Simulation summary

Formula, Symmetry, Functional, Remark, Result
C₁₀H₈Cl₂N₂S₂Si, "P-1, triclinic", HSE06 hybrid DFT, -, computed direct band gap 3.51 eV; computed SOC-corrected band gap 3.45 eV
Fe₃(P₂O₇)₂, "P1, triclinic", HSE06 hybrid DFT, -, computed direct band gap 1.59 eV
CsGeClF₂, "P2₁/m, monoclinic", r2SCAN+rVV10, -, computed direct band gap 3.86 eV
CuMnP₂S₆, "C2, monoclinic", r2SCAN+rVV10, -, computed direct band gap 0.32 eV
Ca₃Ga₂N₄, "C2/c, monoclinic", HSE06 hybrid DFT, -, computed direct band gap 3.18 eV; computed SOC-corrected band gap 3.18 eV
W₃MoSe₈, "P-6m2, hexagonal", HSE06 hybrid DFT, -, computed direct band gap 1.63 eV; computed SOC-corrected band gap 1.34 eV; computed minimum direct band gap with spin-orbit coupling 1.37 eV
Li₂Mg₃MnO₆, "C2/m, monoclinic", HSE06 hybrid DFT, -, computed direct band gap 3.83 eV
RbLaCdSe3, Cmcm, HSE06 hybrid DFT, -, computed direct band gap 2.94 eV; computed SOC-corrected band gap 2.80 eV; computed minimum direct band gap with spin-orbit coupling 2.80 eV
C₄H₈N₃O₃P, "P2₁, monoclinic", r2SCAN+rVV10, -, computed direct band gap 2.67 eV
Ba₃SrGe₂O₈, "P-3m1, trigonal", GW (G0W0@r2SCAN), -, computed direct band gap 6.68 eV; quasiparticle residue at the top of the valence band 0.77; QP weight at the CBM 0.85; computed SOC-corrected band gap 6.66 eV; computed minimum direct band gap with spin-orbit coupling 6.66 eV
K₂Zn₂Mo₃O₁₂, "P2₁/c, monoclinic", r2SCAN meta-GGA, -, computed direct band gap 3.87 eV
BaNp(PO₄)₂, "C2/c, monoclinic", HSE06 hybrid DFT, -, computed direct band gap 3.85 eV
Rb₃AcPu₂Te₆, "C2/m, monoclinic", HSE06 hybrid DFT, -, computed direct band gap 1.79 eV
KCuF₆, "C2/m, monoclinic", HSE06 hybrid DFT, -, computed direct band gap 2.64 eV; computed SOC-corrected band gap 2.46 eV
Rb₂HgTiS₄, "Fddd, orthorhombic", r2SCAN+rVV10, -, computed direct band gap 2.32 eV; computed SOC-corrected band gap 2.29 eV
Sr₄SbPBr₂, "P2/m, monoclinic", HSE06 hybrid DFT, -, computed direct band gap 1.59 eV; computed SOC-corrected band gap 1.53 eV; computed minimum direct band gap with spin-orbit coupling 1.53 eV
C8H5ClN2O2, P21/c, HSE06 hybrid DFT, -, computed direct band gap 3.02 eV; computed SOC-corrected band gap 3.00 eV
TiCl4·5H2O, C2/c, HSE06 hybrid DFT, -, computed direct band gap 3.82 eV; computed SOC-corrected band gap 3.81 eV
tetrafluorobenzene, "C2/c, monoclinic", HSE06 hybrid DFT, -, computed direct band gap 4.85 eV; computed SOC-corrected band gap 4.85 eV
NaLiRuCl6, P-31c, HSE06 hybrid DFT, -, computed direct band gap 1.74 eV
RbAs2Se4, P-1, r2SCAN+rVV10, -, computed direct band gap 1.65 eV
neodymium hydroxychloride, "P2₁/m, monoclinic", HSE06 hybrid DFT, 4f levels left out, computed direct band gap 6.45 eV
ilmenite potassium metaantimonate, -, GW (G0W0@r2SCAN), -, computed direct band gap 5.80 eV; quasiparticle residue at the top of the valence band 0.77; QP weight at the CBM 0.84; computed SOC-corrected band gap 5.59 eV; computed minimum direct band gap with spin-orbit coupling 5.80 eV
CuCrTiS₄, "Ima2, orthorhombic", HSE06 hybrid DFT, -, computed direct band gap 0.29 eV
Cs₃AmSb₂O₆, "P-3m1, trigonal", HSE06 hybrid DFT, -, computed direct band gap 3.08 eV
CuMn(PO₄)₂, "P1, triclinic", HSE06 hybrid DFT, -, computed direct band gap 1.22 eV
Ag5AlF8, I-4, r2SCAN meta-GGA, -, computed direct band gap 0.95 eV
NaAlNb(PO₄)₃, "R3c, rhombohedral", HSE06 hybrid DFT, -, computed direct band gap 4.32 eV; computed SOC-corrected band gap 4.30 eV
K₃La₂AcS₆, "C2/m, monoclinic", HSE06 hybrid DFT, -, computed direct band gap 3.70 eV; computed SOC-corrected band gap 3.51 eV; computed minimum direct band gap with spin-orbit coupling 3.66 eV
Li₂AuPS₄, "I-4, tetragonal", r2SCAN meta-GGA, -, computed direct band gap 2.33 eV; computed SOC-corrected band gap 2.27 eV
NaCl-type terbium mononitride, -, HSE06 hybrid DFT, 4f levels left out, computed direct band gap 1.16 eV
Ca₂OsIO₆, "C2/m, monoclinic", HSE06 hybrid DFT, -, computed direct band gap 1.22 eV